## LaN2 (space group C2/c)
r²SCAN results
mass per unit volume: 6.31 g/cm^3
E_hull (compound itself excluded from the hull): -21 meV per atom
crystal binding energy relative to isolated atoms: 5.55 eV atom⁻¹
DOS(EF): 0.50 per eV per atom

## ZrNb2C2 (space group R-3m)
r²SCAN results
mass per unit volume: 7.29 g/cm^3
E_hull (compound itself excluded from the hull): 3 meV per atom
crystal binding energy relative to isolated atoms: 7.50 eV atom⁻¹
DOS(EF): 0.23 per eV per atom